First-principles data

ordered Co₂Si₀.₅Ge₀.₅ (Pmc2₁)
functional: PBEsol
lattice constant a: 3.716 Å
lattice constant b: 7.057 Å
lattice constant c: 4.882 Å
density: 8.728 g/cm³
mean distance to the nearest neighbour: 2.306 Å
mean distance from Ge to its 10 nearest neighbours: 2.420 Å